HfSSe, two-dimensional crystal, +2.4% in-plane biaxial strain; HSE06@PBE; ionization potential (IP): 6.52 eV
vanadium(IV) selenide, two-dimensional crystal, +2% in-plane biaxial strain; rSCAN; ionization potential (IP): 5.97 eV
tin(II) oxide, two-dimensional crystal, -2% in-plane biaxial strain; GGA-PBEsol; ionization potential (IP): 5.64 eV
AsSbSeTe2, two-dimensional crystal, in the unit cell of ScSbSeTe2; HSEsol (remark: doubtful: the step to a band edge, which was taken from another method's bands, may not hold here); ionization potential (IP): 6.03 eV
ordered Hf0.5Zr0.5Sn2S6, two-dimensional crystal, uniaxially strained by +4% along a shortest lattice vector; PBE0@PBE; ionization potential (IP): 7.84 eV
GeInSbTe4, two-dimensional crystal, in the unit cell of GeBiSbTe4; WC (remark: doubtful); ionization potential (IP): 5.23 eV
ordered Sn0.25Ge0.75S0.5Se0.5, two-dimensional crystal; GGA-PBE (remark: doubtful); ionization potential (IP): 4.76 eV
tungsten(IV) selenide, two-dimensional crystal; GGA-PBEsol; ionization potential (IP): 5.09 eV